Q: What does DFT-PBEsol give for MoNi2 (space group Cmcm)?
A: The frequency of the lowest Γ-point optical mode (negative values denote imaginary frequencies) is 153.3 cm⁻¹.